## In6NPSb4 [Pmm2, no. 25], Sn_Sb center (site 1 of 2), 1 in 8
SOGGA results
density of electronic states g(E) within roughly 0.4 eV on either side of the Fermi level: 0.196 states/eV per atom

## Bi2Ge3O9 [P63/m, no. 176]
HSE06 results
formation energy: -1.54 eV per atom

## ordered Hg0.25Zn0.75Te [P1, no. 1], Sb_Te center (site 4 of 4), 1 in 16
OFR2 results
remark: doubtful: it includes the strain energy of another functional's geometry
energy of substitution: 1.32 eV

## (11-20) Bi2SbTe surface [R-3m, no. 166], 6.9 Å film
PBEsol results
surface energy γ: 0.45 J m⁻²

## Mo3ZrS7Te [P3m1, no. 156], neutral V_Mo center (site 3 of 3), 36-atom cell
vdW-DF2 results
density of electronic states g(E) within roughly 0.4 eV on either side of the Fermi level: 0.334 states/eV per atom

## (010) ScY2N3 surface [Immm, no. 71], 4.8 Å film
HISS results
ionization potential (IP): 3.77 eV

## (100) RuLaGe3 surface [I4mm, no. 107], 4.4 Å film
r2SCAN results
density of electronic states g(E) within roughly 0.2 eV on either side of the Fermi level: 0.510 states/eV per atom

## Ta5Si3 (pentatantalum trisilicide) [Fmmm, no. 69], Zn_Si center (9-fold site), 1 in 12
HSE06 results
remark: doubtful
energy of substitution: 1.28 eV